Simulation summary

Formula; Space group; System; Method; Remark; Result
Cu₄SiCO₆; C2, monoclinic; 8 GPa; PBE; -; "first-shell C bond distance (max.) 1.311 Å; relative volume variation -14.14 %"
hexagonal-diamond Ge; -; +1% uniaxial deformation along [112̄0]; RPBE; -; "strain-induced change in total energy 0.800 meV atom⁻¹; uniaxial normal stress (compression negative) 0.966 GPa"
LaSc6AlN8; Pmm2; -; PBE; -; formation energy per atom -1.6 eV atom⁻¹
HfSi3O8; C2; on the lattice of GeSi3O8; r2SCAN+rVV10; -; electron band mass 0.55 mₑ
BaPd₂; Fd3̄m, cubic; at the lattice parameters of CaPd₂; r²SCAN; -; density of electronic states g(E) within roughly 0.2 eV on either side of the Fermi level 0.113 states/eV per atom
PtSeTe; P3m1; -; rev-vdW-DF2; -; "unit-cell parameter a 3.941 Å; c lattice constant 5.046 Å; ρ 9.826 g cm⁻³; mean nearest-neighbour distance 2.625 Å"
Cs₂LiVS₄; Fddd, orthorhombic; +1.2% uniaxial deformation along [010]; LDA; -; electron band mass 1.34 mₑ
Sn₂Si₃; C2/m, monoclinic; -; r²SCAN; -; formation energy per atom 0.1 eV atom⁻¹
Sr₄Mn₉O₁₇; C2, monoclinic; -; PBE+U; -; net magnetic moment μ 1.2 μ_B/atom
Mo2S3Se; -; sheet; PBEsol; -; electron band mass 0.52 mₑ
K6O2BrI; P4/mmm; -; HSE06@PBE; -; computed Eg^dir 2.390 eV
Cd₂Al₃InSe₈; C2, monoclinic; -; PBEsol; -; "ρ 4.820 g cm⁻³; mean nearest-neighbour distance 2.454 Å; unit-cell parameter a 8.109 Å; unit-cell edge length b 11.02 Å; c lattice constant 8.115 Å; β (conventional cell) 90.02 °"
NaNbO₂; P6₃/mmc, hexagonal; -; GW (G₀W₀@PBE); -; computed energy gap 2.2 eV
C1b MnPtSb; -; -; PBEsol; without LO-TO splitting; highest-frequency Γ mode without LO–TO splitting 177 cm-1
FeBi; Cmcm; -; PBE; not the ground state; cell volume per atom 21 Å3/atom
NaBiS₂; R3̄m, rhombohedral; -; PET-OMat-S (machine-learned potential); -; cell volume per atom 24 Å3/atom